DFT results

When orthorhombic ordered In0.75Al0.25Sb0.5As0.5 (space group Pmm2) is calculated with rev-vdW-DF2 (remark: doubtful: it includes the strain energy of another functional's geometry), the alloy formation enthalpy from the Pmm2 parent compounds In3AlAs4 and In3AlSb4 is 20.58 meV atom⁻¹.